Computed values

bilayer of α-In2Se3 (fourfold side up) on α-In2Se3 (fourfold side down) in AbBcA AcBbA stacking, P = 1 GPa along the layer normal, ABC notation starting at the bottom, uppercase for anion sites; r²SCAN+rVV10 (remark: not checked against measurements; a layer's own planes slip at some shifts, so it may keep its form only by symmetry); energy (enthalpy) relative to AbBcA BaCcB stacking 169.49 meV per unit cell; interlayer distance between facing atomic planes 3.669 Å